* periclase (MgO), complex of B incorporated on the Mg sublattice and Na incorporated on the Mg sublattice (BMg–NaMg), charge +1, spin 1/2, about C1 symmetry, nucleus: Mg with 6 O at 2.02 to 2.15 Å, 2.02 Å from the atom with the most spin: HSE06 hybrid DFT (remark: the isotropic part lacks core polarization) isotropic hyperfine constant a(²⁵Mg) 3.66 MHz, ²⁵Mg axial hyperfine parameter b (A∥ = a + 2b) -0.40 MHz